the 4H SiC(0001)B/AlN(0001)A (P63mc) interface, coincidence cell 3 was studied in r2SCAN+rVV10, where its ideal work of separation equals 7.08 J/m2, its shortest interatomic distance across the interface equals 1.91 Å and its interface dipole equals 0.534 eV. the Ti2AlN(0001) (P63/mmc)/ZrAl3(101) (I4/mmm) interface was studied in r2SCAN+rVV10, where its ideal work of separation equals 3.80 J/m2, its shortest interatomic distance across the interface equals 2.51 Å and its contact potential difference (CPD) equals 0.532 eV. Within r2SCAN+rVV10, the MoO3(100) (Pnma)/Sr2Nb2O7(010) (Cmc21) interface is found to have an ideal work of separation of 0.324 J/m2, a shortest interatomic distance across the interface of 2.67 Å and an interface dipole of -0.262 eV. Within r2SCAN+rVV10, the Ca2Ge(100) (Pnma)/SrCaSi(100) (Pnma) interface is found to have an ideal work of separation of 1.63 J/m2, a shortest interatomic distance across the interface of 3.05 Å and an interface dipole of 0.446 eV. the GaAs(100) (F-43m)/Ba3MgNb2O9(01-11) (P-3m1) interface, coincidence cell 3 was studied in r2SCAN+rVV10, where its ideal work of separation equals 1.21 J/m2, its shortest interatomic distance across the interface equals 1.87 Å and its interface dipole equals 0.635 eV. Within r2SCAN+rVV10, the Y2Ti2O7(110) (Fd-3m)/CdS(110) (F-43m) interface is found to have an ideal work of separation of 0.497 J/m2, a shortest interatomic distance across the interface of 2.19 Å and an interface dipole of -0.793 eV. the MoTe2(0001) (P63/mmc)/BaAl2O4(0001) (P6322) interface was studied in r2SCAN+rVV10, where its ideal work of separation equals 0.413 J/m2, its shortest interatomic distance across the interface equals 3.11 Å and its interface dipole equals -0.273 eV. the Ir(111) (Fm-3m)/ZrMo2(111) (Fd-3m) interface was studied in r2SCAN+rVV10, where its ideal work of separation equals 6.08 J/m2, its shortest interatomic distance across the interface equals 2.67 Å and its contact potential difference (CPD) equals 0.914 eV. Fm-3m Pt(110) on P41212 Ti5Si4(001), fit 2 was studied in r2SCAN+rVV10, where its ideal work of separation equals 5.89 J/m2, its shortest interatomic distance across the interface equals 2.28 Å and its contact potential difference (CPD) equals 1.39 eV. P4/nmm BiOBr(001) on Pa-3 MgSe2(100) was studied in r2SCAN+rVV10, where its ideal work of separation equals 0.204 J/m2, its shortest interatomic distance across the interface equals 3.32 Å and its interface dipole equals -0.0935 eV. Within r2SCAN+rVV10, the MgCl2(0001) (P-3m1)/CdTe(110) (F-43m) interface is found to have an ideal work of separation of 0.136 J/m2, a shortest interatomic distance across the interface of 3.76 Å and an interface dipole of -0.0710 eV. Within r2SCAN+rVV10, the Hf3Al3C5(0001) (P63/mmc)/CaS(100) (Fm-3m) interface (remark: this method failed a lab check: work of separation) is found to have an ideal work of separation of 0.891 J/m2. the Au(111) (Fm-3m)/CdSe(111)A (F-43m) interface, coincidence cell 4 was studied in r2SCAN+rVV10 (remark: this method failed a lab check: work of separation), where its ideal work of separation equals 1.03 J/m2. Within r2SCAN+rVV10, the BaSnO3(110) (Pm-3m)/GaAs(110) (F-43m) interface is found to have an ideal work of separation of 1.40 J/m2, a shortest interatomic distance across the interface of 1.94 Å and an interface dipole of -0.817 eV. the Au(111) (Fm-3m)/GaSb(110) (F-43m) interface, coincidence cell 3 was studied in r2SCAN+rVV10 (remark: this method failed a lab check: work of separation), where its ideal work of separation equals 1.29 J/m2. Within r2SCAN+rVV10, Ni(001) on ZrSiO4(100) (zircon structure) (remark: this method failed a lab check: a work of adhesion's change between two substrates) is found to have an ideal work of separation of 1.34 J/m2, a W_ad (capped at 2γ_metal) of 1.34 J/m2 and an angle of contact of 123 °. the LiF(100) (Fm-3m)/LiI(100) (Fm-3m) interface, coincidence cell 2 was studied in r2SCAN+rVV10, where its ideal work of separation equals 0.279 J/m2, its shortest interatomic distance across the interface equals 1.91 Å and its interface dipole equals -1.09 eV. Fm-3m Cu(111) on F-43m GaP(111)B was studied in r2SCAN+rVV10 (remark: this method failed a lab check: work of separation), where its ideal work of separation equals 2.18 J/m2. the MoO2(100) (P42/mnm)/AlGaN2(100) (Pmc21) [wurtzite (11-20)] interface, coincidence cell 2 was studied in r2SCAN+rVV10 (remark: this method failed a lab check: work of separation), where its ideal work of separation equals 2.05 J/m2. the TlCl(110) (Pm-3m)/Bi2Al4O9(001) (Pbam) interface was studied in r2SCAN+rVV10, where its ideal work of separation equals 0.348 J/m2, its shortest interatomic distance across the interface equals 2.63 Å and its interface dipole equals 0.776 eV. Within r2SCAN+rVV10, Ir(001) on ZnO(11−20) (wurtzite structure) (remark: this method failed a lab check: a work of adhesion's change between two substrates) is found to have an ideal work of separation of 1.94 J/m2, a W_ad (capped at 2γ_metal) of 1.94 J/m2 and an angle of contact of 117 °. the Gd2BiO2(101) (I4/mmm)/MoTe2(001) (P21/m) interface was studied in r2SCAN+rVV10, where its ideal work of separation equals 0.709 J/m2, its shortest interatomic distance across the interface equals 3.01 Å and its contact potential difference (CPD) equals -2.76 eV. Within r2SCAN+rVV10, the TiSe2(0001) (P-3m1)/MnIr(110) (P4/mmm) interface is found to have an ideal work of separation of 1.74 J/m2, a shortest interatomic distance across the interface of 2.42 Å and a contact potential difference (CPD) of 0.775 eV. the LiBr(110) (Fm-3m)/Dy2O2Te(103) (I4/mmm) interface, coincidence cell 2 was studied in r2SCAN+rVV10, where its ideal work of separation equals 0.775 J/m2, its shortest interatomic distance across the interface equals 1.88 Å and its interface dipole equals -0.196 eV.